Simulation summary

According to mBEEF, Ta2CrRu3 (R-3m) has a N(E) within ~0.4 eV of E_F of 0.983 states/eV per atom.

According to r2SCAN+SOC, the neutral palladium vacancy (V_{Pd}) (site 3 of 5) in tetragonal ScPd14Au (P4/mmm) (supercell size: 32 atoms) has a N(E) within ~0.4 eV of E_F of 1.269 states/eV per atom.

According to PBEsol+SOC, B2 W0.5Mo0.5 (Pm-3m) has a N(E) within ~0.4 eV of E_F of 0.536 states/eV per atom.

At the r2SCAN+D3(BJ) level, monoclinic Zr2VSe6 (C2/m) shows a N(E) within ~0.4 eV of E_F of 0.375 states/eV per atom, a DOS spin polarization near E_F of 66.39 % and a largest atomic spin magnetic moment of 1.429 Bohr magnetons.

At the PBEsol level, Ti substituting for Hf (site 2 of 2) in Hf2Zr2WC5 (R3m) (25% Ti) shows a N(E) within ~0.4 eV of E_F of 0.238 states/eV per atom.

According to vdW-DF, the neutral titanium vacancy (V_{Ti}) (site 2 of 3) in monoclinic Ti3PtSi4 (Pm) (supercell size: 32 atoms) has a N(E) within ~0.4 eV of E_F of 0.582 states/eV per atom.

At the HSE06 level, Li substituting for Pt in L12 MnPt3 (Pm-3m) (1 in 24) shows a N(E) within ~0.4 eV of E_F of 0.468 states/eV per atom, a DOS spin polarization near E_F of 5.58 % and a largest atomic spin magnetic moment of 4.311 Bohr magnetons.

According to optB88-vdW, rhombohedral Ba8Pt3S (R-3m) has a N(E) within ~0.4 eV of E_F of 0.687 states/eV per atom.

At the PBEsol level, the neutral tellurium vacancy (V_{Te}) (site 1 of 4) in hexagonal Th7Te12 (P-6) (supercell size: 38 atoms) shows a N(E) within ~0.4 eV of E_F of 0.528 states/eV per atom.

At the LDA level, tetragonal Ba2IrO4 (I4/mmm) shows a N(E) within ~0.4 eV of E_F of 0.496 states/eV per atom.

According to OFR2, a neutral boron-on-gallium antisite (B_{Ga}) in tetragonal YRu2Ga2B (P4/mmm) (supercell size: 24 atoms) has a N(E) within ~0.4 eV of E_F of 0.343 states/eV per atom.

At the PBEsol level, the neutral scandium vacancy (V_{Sc}) in cubic Sc3SiC (Pm-3m) (supercell size: 40 atoms) shows a N(E) within ~0.4 eV of E_F of 0.372 states/eV per atom.

According to r2SCAN+D3(BJ), a copper substitutional on zinc (Cu_{Zn}) in orthorhombic Pt5PdZn2 (Pbam) (site fraction 1/8) has a N(E) within ~0.4 eV of E_F of 0.774 states/eV per atom.

According to HSE06, a neutral vanadium-on-chromium antisite (14-fold site) in tetragonal V2Cr3 (I4/mmm) (supercell size: 25 atoms) has a N(E) within ~0.4 eV of E_F of 0.645 states/eV per atom.

At the r2SCAN+rVV10 level, a neutral Zn-on-Ir antisite in Sc4IrNi2Zn (R-3m) (32-atom cell) shows a N(E) within ~0.4 eV of E_F of 0.624 states/eV per atom.

At the HSE06 level, the neutral phosphorus vacancy (V_{P}) in tetragonal RbMnP (P4/nmm) (supercell size: 24 atoms) shows a N(E) within ~0.4 eV of E_F of 0.402 states/eV per atom and a DOS spin polarization near E_F of 22.34 %.

According to r2SCAN, a neutral tungsten-on-tantalum antisite (W_{Ta}) in tetragonal TaW2Mo3 (P4/mmm) (supercell size: 24 atoms) has a N(E) within ~0.4 eV of E_F of 0.465 states/eV per atom.

According to r2SCAN, Cl substituting for S (site 2 of 2) in Y4AgSeS2 (P2/m) (1 in 8) has a N(E) within ~0.4 eV of E_F of 0.516 states/eV per atom.

At the r2SCAN+D3(BJ)-ATM level, a neutral Zn-on-Ag antisite (site 2 of 4) in Ag9Zn2Al (P4/mmm) (24-atom cell) shows a N(E) within ~0.4 eV of E_F of 0.296 states/eV per atom.

According to HISS+SOC, rhombohedral Pd5Sn (R32) has a N(E) within ~0.4 eV of E_F of 0.386 states/eV per atom.

According to HISS, a cobalt substitutional on platinum (Co_{Pt}) in fluorite-type PtSn2 (site fraction 1/8) (remark: doubtful) has a N(E) within ~0.4 eV of E_F of 0.231 states/eV per atom.

According to LDA, orthorhombic Cu2GeSe3 (Imm2) has a N(E) within ~0.4 eV of E_F of 0.202 states/eV per atom.

According to HISS, the neutral lanthanum vacancy (V_{La}) (site 4 of 5) in tetragonal MgLa12In3 (P4/mmm) (supercell size: 32 atoms) has a N(E) within ~0.4 eV of E_F of 1.021 states/eV per atom.

According to BEEF-vdW, a neutral Cu-on-Ag antisite (site 2 of 2) in Au12Ag3Cu (P4/mmm) (32-atom cell) has a N(E) within ~0.4 eV of E_F of 0.289 states/eV per atom.

According to SG4, tetragonal HfAuIn (I4/mmm) has a N(E) within ~0.4 eV of E_F of 0.345 states/eV per atom.

At the HSE06 level, a cadmium substitutional on indium (Cd_{In}) in monoclinic Pt4In (C2/c) (site fraction 1/6) shows a N(E) within ~0.4 eV of E_F of 0.471 states/eV per atom.

At the HSE06 level, a neutral Hf-on-V antisite in HfZrV4 (F-43m) (24-atom cell) shows a N(E) within ~0.4 eV of E_F of 1.381 states/eV per atom.

At the r2SCAN+SOC level, a gallium substitutional on indium (Ga_{In}) (site 3 of 3) in orthorhombic Ca2In8Sn (Cmmm) (site fraction 1/24) shows a N(E) within ~0.4 eV of E_F of 0.458 states/eV per atom.

At the r2SCAN+SOC level, hexagonal SrCo2Ga9 (P6/mmm) (remark: doubtful) shows a N(E) within ~0.4 eV of E_F of 0.198 states/eV per atom.

At the HSE06 level, orthorhombic RhCu2Al4 (Cmmm) shows a N(E) within ~0.4 eV of E_F of 0.185 states/eV per atom.

According to rVV10, a bismuth substitutional on platinum (Bi_{Pt}) (site 4 of 4) in monoclinic VPt4S3Se7 (Cm) (dopant: Bi, 25%) has a N(E) within ~0.4 eV of E_F of 0.487 states/eV per atom, a DOS spin polarization near E_F of 33.90 %, a M_tot per cell of 1.27 Bohr magnetons and a largest atomic spin magnetic moment of 1.366 Bohr magnetons.

At the PBEsol level, a neutral palladium-on-zirconium antisite (Pd_{Zr}) in trigonal Hf3Zr3PdSb2 (P31m) (supercell size: 27 atoms) shows a N(E) within ~0.4 eV of E_F of 0.749 states/eV per atom.